Computed values

crystal & case & functional & remark & result \\
\hline
As vacancy near the interface of Al$_2$O$_3$ on cation-terminated In$_{0.5}$Ga$_{0.5}$As(001) & 7.9 Å inside In$_{0.5}$Ga$_{0.5}$As from interface 1, the cation-terminated top In$_{0.5}$Ga$_{0.5}$As (001) surface capped by Al$_2$O$_3$ & TASK & one site in one model; the same calculation in HSE06 missed its lab check & transition level above valence band of In0.5Ga0.5As (+1/-1) 0.63 eV \\
clean InP(110) surface & etch step CF3I(g) → CF3 (on 1 In) + I (on 1 P) (CF3I breaking its C-I bond), surface unit cell of 1.47 nm² & transition-state theory on HSE06-D3(BJ)//r²SCAN+rVV10 & not checked against measurements & log10 of the rate of crossing the barrier in s⁻¹ (from the gas at 1 Torr, per free site, 250 °C) -1.8; log10 of the rate of crossing the barrier in s⁻¹ (from the gas at 1 Torr, per free site, 600 °C) -0.2; log10 of the rate constant of crossing the barrier in s⁻¹ (from the adsorbed state, 25 °C) -4.9; log10 of the rate constant of crossing the barrier in s⁻¹ (from the adsorbed state, 250 °C) 2.6; log10 of the rate constant of crossing the barrier in s⁻¹ (from the adsorbed state, 600 °C) 6.6 \\